DFT results

Formula & Space group & Case & Method & Remark & Result \\
\hline
RuSi (ruthenium monosilicide) & Pm-3m, No. 221 & vacancy-mediated migration of Hf, Si-site substitutional–vacancy pair, vacancy also on the Si site & RPBE on r2SCAN geometries & not checked against measurements; activation energies built on it missed their lab check & migration barrier (in all three dimensions) 3.60 eV; top of the highest hop in which the guest moves (above the lowest guest-vacancy pair) 3.60 eV \\
cubic yttrium(III) oxide & - & diffusion of interstitial Cl, path: the lowest for long-range travel, charge +1 & PBEsol & not checked against measurements & migration barrier 1.28 eV \\
fcc elemental silver & - & migration of the In(Ag)–Va(Ag) pair, path: the lowest for long-range travel & r2SCAN & - & migration barrier 0.64 eV \\
Rh (metallic rhodium) & Fm-3m, No. 225 & vacancy-mediated migration of Sc, Rh-site substitutional–vacancy pair, vacancy also on the Rh site & PBEsol on r2SCAN geometries & not checked against measurements & migration barrier (in all three dimensions) 1.98 eV; top of the highest hop in which the guest moves (above the lowest guest-vacancy pair) 0.68 eV; solute-vacancy binding energy (positive if they attract) 0.16 eV \\
NbN & P-6m2 & Pd migration by the interstitial mechanism & optB86b-vdW on r2SCAN geometries & not checked against measurements & migration barrier (within the (001) plane) 1.98 eV; upper bound on the migration barrier (in all three dimensions) 2.50 eV; solution energy at the highest saddle (against bulk Pd) 12.97 eV \\
TiN (titanium mononitride) & Fm-3m, No. 225 & vacancy-mediated migration of Sc, Ti-site substitutional–vacancy pair, vacancy also on the Ti site & r2SCAN & not checked against measurements; activation energies built on it missed their lab check & migration barrier (in all three dimensions) 3.93 eV; top of the highest hop in which the guest moves (above the lowest guest-vacancy pair) 3.93 eV \\
V2N & P-31m & Os migration by the interstitial mechanism & r2SCAN & not checked against measurements & migration barrier (within the (001) plane) 2.31 eV; migration barrier (in all three dimensions) 3.03 eV; solution energy at the highest saddle (against bulk Os) 7.76 eV \\
Ni3Si & Pm-3m & V migration by the vacancy mechanism, on Ni's site, paired with a vacancy of Ni & r2SCAN & not checked against measurements; an upper bound; activation energies built on it missed their lab check & migration barrier (in all three dimensions) 1.04 eV; top of the highest hop in which the guest moves (above the lowest guest-vacancy pair) 0.68 eV \\
TiB2 (titanium diboride) & P6/mmm, No. 191 & diffusion of interstitial Rh & RPBE on r2SCAN geometries & not checked against measurements & migration barrier (within the (001) plane) 0.79 eV; migration barrier (in all three dimensions) 2.20 eV; energy of the true interstitial above the lowest form, where it takes a host atom's site 0.47 eV; migration barrier as a true interstitial, never resting on a host atom's site 0.32 eV \\
diffusion of the pair of substitutional Si and a vacancy on Cu sites along the (211) twin boundary in θ-CuAl2 & - & - & PBEsol & not checked against measurements; a path might leave an antisite behind; a lower path may exist & migration barrier (along [01-1]) 1.63 eV; migration barrier (in the plane, perpendicular to [01-1]) 1.63 eV; migration barrier in the easiest direction minus the bulk's 0.60 eV; migration barrier in the easiest direction minus the bulk's, plus the segregation energy 0.09 eV \\
vacancy-mediated diffusion of substitutional W paired with a vacancy on the Ni sublattice along the Σ3 (111)[1-10] symmetric tilt boundary of CsCl-type NiAl & - & - & PBEsol & not checked against measurements; a path might leave an antisite behind; a lower path may exist & migration barrier (along [1-10]) 2.54 eV; migration barrier (along [11-2]) 2.54 eV; migration barrier in the easiest direction minus the bulk's -0.04 eV; migration barrier in the easiest direction minus the bulk's, plus the segregation energy -0.61 eV \\
diffusion of the pair of substitutional S and a vacancy on Al sites along the coincidence interface of Al3Sc(111) with N-terminated wurtzite AlN(000-1) & - & matched at 4:13 surface cells, rotated by 13.9°, AlN strained by 3.2% and 3.2% & PBEsol & the same calculation in r2SCAN missed its lab check; an idealized interface & migration barrier (along [10-1]) 2.09 eV; migration barrier (along [-12-1]) 2.09 eV; migration barrier in the easiest direction minus the bulk's 0.74 eV; migration barrier in the easiest direction minus the bulk's, plus the segregation energy -1.43 eV \\
ZrSi2 (zirconium disilicide) & Cmcm, No. 63 & vacancy-mediated migration of Na, substitutional on the Si site, bound to V_Si, lattice parameters c < a < b & RPBE on r2SCAN geometries & not checked against measurements; activation energies built on it missed their lab check & migration barrier (along [100]) 1.06 eV; upper bound on the migration barrier (within the (010) plane) 1.08 eV; upper bound on the migration barrier (in all three dimensions) 1.97 eV; top of the highest hop in which the guest moves (above the lowest guest-vacancy pair) 1.06 eV \\
diffusion of the pair of substitutional Cl and a vacancy on Al sites in bulk CsCl-type IrAl & - & - & RPBE & not checked against measurements & migration barrier 2.16 eV \\
OsAl & Pm-3m, No. 221 & vacancy-mediated migration of Cu, Al-site substitutional–vacancy pair, vacancy also on the Al site & r2SCAN & not checked against measurements; an upper bound; a lower path may be missing; activation energies built on it missed their lab check & migration barrier (in all three dimensions) 3.44 eV; top of the highest hop in which the guest moves (above the lowest guest-vacancy pair) 1.33 eV \\
CoSi2 (cobalt disilicide) & Fm-3m, No. 225 & vacancy-mediated migration of Os, Co-site substitutional–vacancy pair, vacancy also on the Co site & PBEsol on r2SCAN geometries & not checked against measurements; an upper bound; activation energies built on it missed their lab check & migration barrier (in all three dimensions) 2.22 eV; top of the highest hop in which the guest moves (above the lowest guest-vacancy pair) 1.64 eV \\
Ti3SiC2 (titanium silicocarbide) & P63/mmc, No. 194 & diffusion of interstitial Mn & optB86b-vdW on r2SCAN geometries & not checked against measurements & migration barrier (within the (001) plane) 0.87 eV; upper bound on the migration barrier (in all three dimensions) 5.46 eV; solution energy at the highest saddle (against bulk Mn) 2.23 eV \\
RhAl & Pm-3m & Si migration by the vacancy mechanism, starting from Si on Rh's site and a vacancy of Rh, whose lowest pair has Si moved to Al's site & r2SCAN & not checked against measurements; an upper bound; activation energies built on it missed their lab check & migration barrier (in all three dimensions) 3.00 eV; top of the highest hop in which the guest moves (above the lowest guest-vacancy pair) 0.99 eV \\
NbB2 (niobium diboride) & P6/mmm, No. 191 & vacancy-mediated migration of In, Nb-site substitutional–vacancy pair, vacancy also on the Nb site & optB86b-vdW on r2SCAN geometries & not checked against measurements; activation energies built on it missed their lab check & migration barrier (within the (001) plane) 5.53 eV; upper bound on the migration barrier (in all three dimensions) 8.17 eV; top of the highest hop in which the guest moves (above the lowest guest-vacancy pair) 0.84 eV \\
WC (tungsten monocarbide) & P-6m2, No. 187 & diffusion of interstitial Pt & r2SCAN & not checked against measurements & migration barrier (within the (001) plane) 1.83 eV; upper bound on the migration barrier (in all three dimensions) 3.77 eV; solution energy at the highest saddle (against bulk Pt) 13.81 eV; energy of the true interstitial above the lowest form, where it takes a host atom's site 0.22 eV; migration barrier as a true interstitial, never resting on a host atom's site 3.92 eV \\
Ti2N (dititanium nitride) & P42/mnm, No. 136 & diffusion of interstitial Ir & PBEsol on r2SCAN geometries & not checked against measurements; a lower, disordered structure isn't counted & migration barrier (along [001]) 0.42 eV; migration barrier (in all three dimensions) 2.23 eV; solution energy at the highest saddle (against bulk Ir) 4.57 eV \\
titanium adatom on the silicon-terminated (110) face of C49-phase TiSi2 & - & topmost atoms moved to the most favorable positions found, as-cut periodicity retained & PBEsol & the same calculation in r2SCAN missed its lab check on pure metals' adatoms; its lowest form is Si vacancy plus Ti on Si's site plus 2 × Si adatom; a lower path may exist; a lower form of the defect may exist; may not be converged with the cell's size; may include the magnetism of the slab's underside; uses lower magnetic states in which it wasn't relaxed; this form of the face wouldn't be stable in equilibrium & migration barrier (along [001]) 1.12 eV; activation energy of diffusion, formation plus migration (along [001], stoichiometric crystal at 300 °C) 2.27 eV; migration barrier counted from the lowest metastable state on its path (along [001]) 1.01 eV; saddle-point energy relative to the unreconstructed defect (along [001]) 0.73 eV; migration barrier (across [001]) 2.45 eV; activation energy of diffusion, formation plus migration (across [001], stoichiometric crystal at 300 °C) 3.60 eV \\
AuAl2 (purple gold) & Fm-3m, No. 225 & vacancy-mediated migration of La, Al-site substitutional–vacancy pair, vacancy also on the Al site & RPBE on r2SCAN geometries & not checked against measurements; an upper bound; activation energies built on it missed their lab check & migration barrier (in all three dimensions) 1.25 eV \\
VN (vanadium mononitride) & P-6m2, No. 187 & vacancy-mediated migration of Nb, V-site substitutional–vacancy pair, vacancy also on the V site & PBEsol on r2SCAN geometries & not checked against measurements; activation energies built on it missed their lab check & migration barrier (within the (001) plane) 3.05 eV; upper bound on the migration barrier (in all three dimensions) 3.32 eV; top of the highest hop in which the guest moves (above the lowest guest-vacancy pair) 3.05 eV \\